First-principles data

compound	symmetry	method	volume per atom [Å³ per atom]
Na2SrBr4	C2/m, no. 12	r²SCAN+D3(BJ)-ATM	31.7
Zr4BN3	Pm-3m, no. 221	DFT-PBEsol	12.3
SrCu3Zn2	P6/mmm, no. 191	optB88-vdW	17.0
Ca2TaO3	C2/m, no. 12	DFT (r2SCAN)	12.2